DFT results

crystal, space group, case, method, remark, result
m-HfO2, -, "N–Cu defect pair (N_O–Cu_i), charge +1, spin 1/2, on the O site with 3 Hf at a mean 2.08 Å, about C1 symmetry, nucleus: O with 1 Cu at 1.94 Å and 3 Hf at 2.13 to 2.19 Å, 1.94 Å from the atom with the most spin", r2SCAN on HSE06 geometries, -, ¹⁷O C_Q -2.94 MHz; site spin magnetisation (Voronoi-cell integration) 0.065 electrons
m-ZrO2, -, "vanadium replacing Zr, charge -1, spin 1, about C1 symmetry, nucleus: O with 2 Zr at 2.03 to 2.05 Å and 1 V at 2.05 Å, 2.05 Å from the atom with the most spin", DD-PBE0 on HSE06 geometries, "the sign means little, as η is near 1", ¹⁷O C_Q -1.05 MHz
corundum (Al2O3), -, "Cl–Zr defect pair (Cl_O–Zr_Al), charge 0, spin 1, about C1 symmetry, nucleus: O with 3 Al at 1.78 to 1.92 Å and 1 Zr at 2.11 Å, 2.11 Å from the atom with the most spin", DFT-HSE06, "the ground state is unsure; the sign means little, as η is near 1", ¹⁷O C_Q 2.22 MHz; quadrupolar asymmetry parameter η_Q 0.94
β-Ga2O3, C2/m, "Mg–Sn defect pair (Mg_Ga–Sn_Ga), charge +1, spin 1/2, on the Ga site with 6 O at a mean 2.00 Å and the Ga site with 6 O at a mean 2.00 Å, about C1 symmetry, nucleus: O with 2 Ga at 1.92 to 2.09 Å and 1 Mg at 2.12 Å, with the most spin", r2SCAN on HSE06 geometries, -, ¹⁷O C_Q -10.9 MHz; site spin magnetisation (Voronoi-cell integration) 0.725 electrons
α-quartz SiO2, P3221, "Bi on Si's site, charge 0, spin 1/2, about C1 symmetry, nucleus: O with 1 Si at 1.62 Å and 1 Bi at 2.11 Å, with the most spin", PBEsol on HSE06 geometries, "the sign means little, as η is near 1", ¹⁷O C_Q -5.09 MHz
hexagonal La2O3, -, "Sb replacing La, charge -1, spin 1/2, about Cs symmetry, nucleus: O with 1 Sb at 2.04 Å and 3 La at 2.44 to 2.46 Å, 2.04 Å from the atom with the most spin", r2SCAN on HSE06 geometries, this charge is never the stable one, ¹⁷O C_Q -4.17 MHz; site spin magnetisation (Voronoi-cell integration) 0.053 electrons
C-type Y2O3, -, "Mn replacing Y, charge -1, spin 5/2, on the Y site with 6 O at a mean 2.28 Å, about S6 symmetry, nucleus: O with 3 Y at 2.22 to 2.29 Å and 1 Mn at 2.30 Å, 2.3 Å from the atom with the most spin, mean of 6 alike", r2SCAN on HSE06 geometries, -, ¹⁷O C_Q -1.76 MHz; site spin magnetisation (Voronoi-cell integration) 0.047 electrons
HfZrO4, Pc, "Al–Ti defect pair (Al_Hf–Ti_Hf), polar orthorhombic phase, Hf and Zr in alternate (001) planes, charge 0, spin 1/2, about C1 symmetry, nucleus: O with 1 Ti at 1.84 Å, 1 Zr at 2.26 Å and 1 Hf at 2.37 Å, 2.77 Å from the atom with the most spin", r2SCAN on HSE06 geometries, "a lower, rearranged state exists", ¹⁷O C_Q 1.70 MHz; site spin magnetisation (Voronoi-cell integration) 0.039 electrons
rock-salt MgO, -, "B–B defect pair (B_Mg–B_Mg), charge -1, spin 1/2, about C2v symmetry, nucleus: O with 1 B at 1.50 Å and 5 Mg at 2.10 to 2.24 Å, 1.5 Å from the atom with the most spin, mean of 2 alike", r2SCAN on HSE06 geometries, -, ¹⁷O C_Q -3.79 MHz; site spin magnetisation (Voronoi-cell integration) 0.032 electrons
wurtzite ZnO, P63mc, "Pt on Zn's site, charge -1, spin 1/2, about Cs symmetry, nucleus: O with 4 Zn at 1.96 to 1.99 Å, 3.09 Å from the atom with the most spin", r2SCAN on HSE06 geometries, -, ¹⁷O C_Q 0.50 MHz; site spin magnetisation (Voronoi-cell integration) 0.050 electrons
zircon-type HfSiO4, -, "Sc replacing Hf, charge 0, spin 1/2, about C1 symmetry, nucleus: O with 1 Si at 1.63 Å, 1 Sc at 2.17 Å and 1 Hf at 2.20 Å, 2.62 Å from the atom with the most spin", DD-PBE0 on HSE06 geometries, "a lower, rearranged state exists; the sign means little, as η is near 1", ¹⁷O C_Q 3.19 MHz
rutile GeO2, P42/mnm, "Fe replacing Ge, charge +1, spin 3/2, about D2h symmetry, nucleus: O with 3 Ge at 1.87 to 1.94 Å, 4.3 Å from the atom with the most spin, mean of 2 alike", r2SCAN on HSE06 geometries, -, ¹⁷O C_Q 8.20 MHz; site spin magnetisation (Voronoi-cell integration) -0.009 electrons